DFT results

Calculations on the aqueous cleavage of the Sn-O bond of Sn(OH)3-OIn(OH)2(H2O) (a cluster model of an oxide of In, Ga, Zn or Sn, such as IGZO or ITO) by HF with H3O⁺ (microsolvated by 3 additional H2O, c(preassociated etchant) = 1 mol/L, entering ligand first adds to the metal center) with ωB97M-V/SMD//B3LYP-D4 (remark: this method missed its lab check; includes the metal's uptake of water; the metal may hold too few waters; forms with a further bridge, which can be much lower, were left out) yield a Gibbs energy of the first intermediate relative to the separated reactants (with the bond whole and a new group other than water on the metal, 25 °C) of -186.0 kJ/mol, a Gibbs energy of the second intermediate relative to the separated reactants (with the bond whole and a new group other than water on the metal, 25 °C) of -136.2 kJ/mol, a Gibbs energy of the third transition state relative to the separated reactants (Sn-O breaks, 25 °C) of -135.2 kJ/mol and a Gibbs energy of the product complex relative to the separated reactants (25 °C) of -164.2 kJ/mol.

Calculations on interstitial Mn in MgAl2O4 spinel in Fd-3m with HSE06 (remark: a lower state may be missing; less sure for a partly filled d or f shell; the host's gap may be too narrow; this method missed its lab check) yield a transition level above valence band (+4/+3) of 0.85 eV, a transition level below conduction band (+4/+3) of 6.33 eV, a transition level above valence band (+3/+2) of 1.96 eV, a transition level below conduction band (+3/+2) of 5.22 eV, a transition level above valence band (+2/+1) of 5.54 eV and a transition level below conduction band (+2/+1) of 1.64 eV.

Calculations on Ge at the Σ3 symmetric tilt boundary with (112) boundary plane and [1-10] tilt axis in fcc Cu (substitutional solute on the Cu sublattice at the boundary plane, 0.63 nm²/solute) with r2SCAN (remark: this method missed its lab check) yield a segregation energy from a substitutional site in bulk Cu (negative if bound) of -0.09 eV.

With rev-vdW-DF2, we obtain for the reaction Rh(C2H4)2(Cp)* → Rh(C2H4)2* + (Cp)* on Rh(211) precovered with 1.7 (Cp) per nm² (surface cell area 1.78 nm²) (remark: this method missed its lab check on clean surfaces' barriers; the layer rearranges into a higher form than its reference, and a lower one may exist; an adsorbate's ring lies on the surface, and has nearly left its metal; an adsorbed state may be short-lived; the saddle has no imaginary mode on a rigid slab; the search may have missed a lower arrangement of the layer; the saddle is mainly another motion than the bond's breaking) an activation barrier from the adsorbed reactant of 0.24 eV.

Calculations on the band of the bend of OH bonded to two Hf (the higher in wavenumber of 2 such; one mode per cell) at the reacting site before the step N-H* + SiMe3(NMe2) → N-SiMe3* + HNMe2 on aminated monoclinic HfO2(001), with 3.8 bridging NH2 and 3.8 bridging OH per nm² (1.1 nm² cell) with rev-vdW-DF2 (remark: not checked against measurements) yield an infrared intensity (per cell, field normal to the surface) of 0.2 km/mol.

Calculations on the Al_Mo + H_i defect complex in molybdenum in Im-3m, #229 (108-site supercell, pair separation 3.62 Å, 1 common host neighbor, H coordinated by 4 Mo) with r2SCAN yield a shortest H-Mo distance of 1.83 Å.

Calculations on a Zn atom (bonded to 4 O; 3.95 Å from the defect) at an O vacancy holding two H (charge 0; as two H on metals; the missing O was bonded to 3 In and 1 Zn; nearest metals In at 1.7 Å, Zn at 2.3 Å, In at 2.4 Å, In at 2.7 Å and In at 3.6 Å) in a-InZnO (In:Zn = 1:3) with r2SCAN (remark: such values missed their lab check; a learned potential made the glass) yield a quadrupole coupling C_Q of ⁶⁷Zn of 19.4 MHz and a field-gradient asymmetry η of 0.38.

With PBEsol, we obtain for the band of the antisymmetric deformation of CH3 bonded to N (12 modes per cell) at the reacting site before the step O-Mo(NMe2)3* → O-MoH(NMe2)2* + MeN=CH2 (earlier: Mo(NMe2)4 binds at O-H and loses NMe2 as HNMe2) on α-cristobalite SiO2(101) with 4.9 single silanols per nm² (1.6 nm² cell) (remark: not checked against measurements; rough, from few k-points) an infrared intensity (per cell, summed over both in-plane directions) of 72 km/mol.